DFT results

According to r²SCAN+rVV10, MnBi4Te4 (R-3m) has a theoretical density of 7.81 g/cm³, a signed distance to the hull of all other phases (positive above) of 24 meV atom⁻¹, a cohesive energy of 2.89 eV atom⁻¹ and a DOS at EF of 0.01 per eV per atom. According to r²SCAN+U, CdCr2O7 (Pnnm) (no spin) has a theoretical density of 2.76 g/cm³.